Calculated properties

Cu_6 supported on non-terminated Si(100) with a p(2×2) buckled-dimer structure, best structure from the search, no reaction with the substrate; rev-vdW-DF2 (remark: the same calculation in r2SCAN+rVV10 missed its lab check; an atom lies within the surface; rests on an intact structure that is metastable against reacting with the surface); energy to detach one atom as an isolated adatom: 0.79 eV